Calculated properties

With PBEsol on HSE06 geometries, we obtain for Sc on Si's site in diamond cubic Si in Fd-3m (charge 0, spin 1/2, about Cs symmetry, nucleus: Si with 4 Si at 2.35 to 2.36 Å, 7.17 Å from the atom with the most spin, mean of 2 alike) (remark: sensitive to the k-mesh) a net spin on the atom (in its Voronoi cell) of 0.009 electrons.

With DD-r2SCAN, we obtain for a zirconium dopant on a lanthanum site in hexagonal lanthanum oxide in P-3m1 (total spin moment of 0 μB in the +1 charge state and 1 μB in the 0 charge state, with a metastable structure in the +1 charge state) (remark: the host also self-traps holes; such values missed their lab check) an emission width at 0 K (hole capture at charge 0) of 0.51 eV.

Calculations on a freestanding [110]-oriented nanowire, 1.55 nm in diameter, of Al3Sc (scandium trialuminide) in Pm-3m (longitudinal transport at 300 K, one 64-atom Al48Sc16 unit per period) with r2SCAN (remark: not checked against measurements) yield a ballistic conductance of 7.19 G₀, a ballistic conductance per cross-sectional area of 0.295 ×10¹⁵ S/m², a ratio to the bulk's ballistic conductance per area of 0.516 and a ratio to the bulk's conductivity (at the same constant relaxation time) of 0.219.

Calculations on a tantalum dopant on a cadmium site in wurtzite cadmium sulfide with r2SCAN+rVV10 with HSE06 band edges (remark: spin-orbit coupling matters here, and is left out; less sure for a partly filled d or f shell; an unsure finite-size correction) yield a transition level above valence band (+3/+2) of 0.98 eV and a transition level below conduction band (+3/+2) of 1.25 eV.

With r2SCAN, we obtain for the yttrium-hydrogen pair (Y_Al–H_i) in sapphire (alumina) (charge state +1, C1 symmetry) a bond length H-O (at the defect) of 0.990 Å, a distance H···O (to the nearest acceptor that the defect's H faces) of 1.731 Å and a net spin moment of 0 μB.

With a collision-limit estimate on ωB97M-V//PBE0-D3(BJ), we obtain for the gas-phase reaction Rh(Me-amd)(CO)2 → Rh(Me-amd)(CO) + CO (Me-amd: N,N'-dimethylacetamidinato) (remark: not checked against measurements) a log10 of an upper bound on the high-pressure rate constant in s⁻¹ (200 °C) of -3.7, a log10 of an upper bound on the high-pressure rate constant in s⁻¹ (300 °C) of 0.1 and a log10 of an upper bound on the high-pressure rate constant in s⁻¹ (400 °C) of 2.7.

Calculations on P21/c Hf0.5Zr0.5O2 with 18.8% of the cations replaced by Ga, charge-balanced by O vacancies at 4.69% site concentration (relaxed lattice parameters and positions (zero stress), one Hf13Zr13Ga6O61 SQS, no configurational averaging) with r2SCAN (remark: not checked against measurements) yield an energy relative to the polar Pca21 phase of -77.8 meV per formula unit.

Calculations on the gas-phase reaction CoCp(CO) + Si(OH)(CH3)(OSiH3)2 → CoH(OSi(CH3)(OSiH3)2)Cp(CO) (second reactant: a molecular model of a silanol beside a methyl; surface modeled: a low-k organosilicate) with ωB97X-D3(BJ) yield an activation entropy at 298 K and 1 bar (from separated reactants, triplet path) of -188.5 J/(mol K) and a zero-point contribution to the activation enthalpy (from separated reactants, triplet path) of -9.8 kJ/mol.

With r2SCAN-D4//ωB97X-D3(BJ), we obtain for the vapor-phase elimination of atomic F from SnF2(NH2) to give SnF(NH2) (remark: not checked against measurements) a bond dissociation energy at 0 K of 3.14 eV.

With B3LYP-D4/C-PCM with no outer waters, we obtain for aqueous [CrF(H2O)5]²⁺ (octahedral, quartet) a O-H bond length of the most positive H of 0.974 Å, a zero-point energy of 336.7 kJ/mol and a coordination number of Cr of 6.

With transition-state theory on optB88-vdW//r2SCAN+rVV10, we obtain for the reaction [C11H19O2]* + Hf(NMe2)4 → NMe2* + [C11H19O2]Hf(NMe2)3 (Hf(NMe2)4 = tetrakis(dimethylamido)hafnium) at a full inhibitor layer of 2,2,6,6-tetramethyl-3,5-heptanedione (enol) (bound by Hthd + NH2* → C11H19O2* + NH3; 1.7 per nm²), less one molecule per cell, on NH2/NH-terminated amorphous Si3N4 (4.3 NH2/nm², 4.3 NH/nm²) (1.16 nm² supercell, gas pressure 10 Pa) (remark: not checked against measurements; from a constrained structure, not a true saddle; its edge-sharing tetrahedra may be unusually reactive; one patch of a glass that a learned potential made; other bonds change too; the reference layer relaxed to a lower form; the slab has a lower form; with estimated vibrations) a log10 of the rate constant of the reaction from the adsorbed state in s⁻¹ (250 °C) of -41.2.

Calculations on HF2⁻-induced cleavage in water of the Ge–Si bond in a Ge(OSiH3)(SiH3)2-SiH3 cluster representing SiGe below its native oxide layer (extra explicit waters: 3, etchant: 1 M, mechanism: direct (no adduct), path: alternative to the lowest found) with PBE0-D3(BJ)/SMD//B3LYP-D4 (remark: this method missed its lab check; ωB97M-V's barriers for Ge and SiGe are far above those from measured etch rates) yield a Gibbs energy barrier at 25 °C (largest rise from the reactants or any minimum reached first) of 160.1 kJ/mol.